First-principles data

According to HSE06 with r²SCAN's spin-orbit shift, HfSe3 on MoSi2N4 has a calculated Eg(MoSi2N4) of 2.40 eV and a calculated Eg(HfSe3) of 1.05 eV.
At the HSE06 with r²SCAN's spin-orbit shift level, a bilayer with WSe2 on top of WSTe shows a calculated Eg(WSTe) of 1.65 eV and a calculated Eg(WSe2) of 1.72 eV.
According to HSE06 with r²SCAN's spin-orbit shift, HfNBr on In2Se3-tet has a calculated Eg(In2Se3-tet) of 1.50 eV and a calculated Eg(HfNBr) of 2.97 eV.
According to HSE06 with r²SCAN's spin-orbit shift, a bilayer with PtS2 on top of MoxW1−xSe2 (x = 0.25) has a calculated Eg(Mo0.25W0.75Se2) of 1.74 eV and a calculated Eg(PtS2) of 2.62 eV.
At the HSE06 with r²SCAN's spin-orbit shift level, GeH on SiH shows a calculated Eg(SiH) of 2.91 eV and a calculated Eg(GeH) of 1.95 eV.
According to HSE06 with r²SCAN's spin-orbit shift, BiOBr on SnS2 has a calculated Eg(SnS2) of 2.46 eV and a calculated Eg(BiOBr) of 3.08 eV.
According to HSE06 with r²SCAN's spin-orbit shift, a bilayer with ZrSe2 on top of ZrSeS has a calculated Eg(ZrSeS) of 1.38 eV and a calculated Eg(ZrSe2) of 1.08 eV.
At the HSE06 with r²SCAN's spin-orbit shift level, HfSeS on GaS shows a calculated Eg(GaS) of 3.30 eV and a calculated Eg(HfSeS) of 1.41 eV.
At the HSE06 with r²SCAN's spin-orbit shift level, LaOCl on TiNBr shows a calculated Eg(TiNBr) of 1.60 eV and a calculated Eg(LaOCl) of 5.90 eV.
According to HSE06 with r²SCAN's spin-orbit shift, a bilayer with ZrNI on top of SnS has a calculated Eg(SnS) of 2.13 eV and a calculated Eg(ZrNI) of 1.17 eV.
At the HSE06 with r²SCAN's spin-orbit shift level, MoSi2N4 on MoSSe shows a calculated Eg(MoSSe) of 1.94 eV and a calculated Eg(MoSi2N4) of 2.40 eV.
At the HSE06 with r²SCAN's spin-orbit shift level, BN on WSeTe shows a calculated Eg(WSeTe) of 1.49 eV and a calculated Eg(BN) of 5.65 eV.
At the HSE06 with r²SCAN's spin-orbit shift level, a bilayer with PtSeTe on top of MoTeSe shows a calculated Eg(MoTeSe) of 1.59 eV and a calculated Eg(PtSeTe) of 1.13 eV.
According to HSE06 with r²SCAN's spin-orbit shift, ZrSe3 on phosphorene has a calculated Eg(phosphorene) of 1.55 eV and a calculated Eg(ZrSe3) of 1.22 eV.
According to HSE06 with r²SCAN's spin-orbit shift, a bilayer with InOBr on top of PtSe2 has a calculated Eg(PtSe2) of 1.74 eV and a calculated Eg(InOBr) of 3.65 eV.
At the HSE06 with r²SCAN's spin-orbit shift level, ScOBr on GeI2 shows a calculated Eg(GeI2) of 2.66 eV and a calculated Eg(ScOBr) of 4.83 eV.
According to HSE06 with r²SCAN's spin-orbit shift, a bilayer with MoxW1−xSe2 (x = 0.75) on top of MoSe2 has a calculated Eg(MoSe2) of 1.79 eV and a calculated Eg(Mo0.75W0.25Se2) of 1.78 eV.
At the HSE06 with r²SCAN's spin-orbit shift level, a bilayer with MoTe2 on top of Sb2Te3 shows a calculated Eg(Sb2Te3) of 0.718 eV and a calculated Eg(MoTe2) of 1.37 eV.
At the HSE06 with r²SCAN's spin-orbit shift level, a bilayer with CF on top of GeSe shows a calculated Eg(GeSe) of 1.82 eV and a calculated Eg(CF) of 4.91 eV.
At the HSE06 with r²SCAN's spin-orbit shift level, a bilayer with LaOI on top of In2Se3-oct shows a calculated Eg(In2Se3-oct) of 1.50 eV and a calculated Eg(LaOI) of 4.50 eV.
According to HSE06 with r²SCAN's spin-orbit shift, a bilayer with Bi2Te3 on top of MgAl2Se4 has a calculated Eg(MgAl2Se4) of 2.10 eV.
At the HSE06 with r²SCAN's spin-orbit shift level, ZrNBr on GeS shows a calculated Eg(GeS) of 2.38 eV and a calculated Eg(ZrNBr) of 2.58 eV.
At the HSE06 with r²SCAN's spin-orbit shift level, a bilayer with PtTeS on top of HfNBr shows a calculated Eg(HfNBr) of 2.97 eV and a calculated Eg(PtTeS) of 1.23 eV.
According to HSE06 with r²SCAN's spin-orbit shift, a bilayer with MoxW1−xTe2 (x = 0.75) on top of WS2 has a calculated Eg(WS2) of 2.04 eV and a calculated Eg(Mo0.75W0.25Te2) of 1.33 eV.